DFT results

Formula  Space group  Case  Method  Remark  Result
As1 Bi1 Sn1  C2/m, #12  -  r2SCAN+rVV10  -  theoretical band gap with SOC 0.00 eV
Cu1 La3 Se7 Sn1  P6₃, #173  Al substitutional on Sn (Al_Sn)  r2SCAN+rVV10 with HSE06 band edges  further charges may be stable  (0/-) charge transition level above the VBM 0.23 eV; (0/-) charge transition level below the CBM 1.95 eV
Sn2 Ta1  Fddd, #70  (0 0 1) face, top layer half a plane of Sn, then Sn  DFT (r2SCAN)  -  direction-averaged surface stress (tensile positive) 2.6 N/m
alpha-gallium nitride  -  Sc-B pair (Sc_Ga–B_Ga)  DFT (r2SCAN)  -  ΔE relative to the closest pair (lowest found, q = 0, d = 4.5 Å) 0.13 eV
As1 Ce1 Pd1  P6₃/mmc, #194  (10-10) face, top layer half a plane of Ce, then PdAs  DFT (r2SCAN)  -  local magnetic moment of the topmost Ce atoms 1.02 μ_B
MgCdZn2Te4  I-42m  Co on Mg's site  hybrid DFT (HSE06)  -  (0/-) charge transition level above the VBM 1.80 eV; (0/-) charge transition level below the CBM 0.44 eV
Fe6 Ga6 Sc1  Immm, #71  neutral Sc vacancy (V_Sc), Sc-rich  DFT (r2SCAN)  -  unrelaxed defect formation energy 3.56 eV; ΔM_net -2.3 μ_B
Co3 Ni1  Pm-3m, #221  (1 1 0) face, top layer half a plane of Co, then CoNi  DFT (r2SCAN)  -  local magnetic moment of the topmost Co atoms 2.04 μ_B; local magnetic moment of the topmost Ni atoms 0.80 μ_B
As2 O1 Sr4  I4/mmm, #139  interstitial H (Hᵢ), optimal growth conditions for forming the defect  r2SCAN+rVV10 with HSE06 band edges  -  formation energy with the Fermi level at midgap 1.17 eV
F7 Sn1 Y1  P2₁/c, #14  (0 0 1) face, top layer F, then F, F (out of SnF), Sn (out of SnF) and 2 F  DFT (r2SCAN)  -  E_surf 0.74 J/m^2
As1 P1 Sr2 Zn1  Cmc2₁, #36  (1 3 0) face, top layer Sr, then Zn  r2SCAN+rVV10  -  E_surf 0.81 J/m^2
Pb2Ti3O8  C2/m  (110) surface, ending in O over O and Pb, from the bulk band edges  hybrid DFT (HSE06)  -  conduction band minimum below the vacuum level 2.67 eV
Bi2 Cl1 Er1 O4  P4/mmm, #123  Sn substitutional on Bi (Sn_Bi)  r2SCAN with HSE06 band edges  -  FWHM at 300 K of the luminescence from hole capture by a centre of charge -1 0.55 eV
CrVO4-type indium vanadate  -  (1 1 0) face, top layer half a plane of In, then O, from the bulk band edges  hybrid DFT (HSE06)  -  ionization potential 8.54 eV
Al1 Cu1 Y1  P-62m, #189  dilute Mn solute  DFT (r2SCAN)  it replaces Al  ΔH_sol at saturation 0.14 eV; relaxation volume ΔV_rel 1.8 Å³ per solute atom; magnetic moment of the solute atom 4.0 μ_B
zinc blende aluminum phosphide  F-43m, #216  (1 1 0) face, top layer AlP, then AlP  DFT (r2SCAN)  -  depth of empty surface states below the conduction band minimum 0.40 eV; direction-averaged surface stress (tensile positive) 0.6 N/m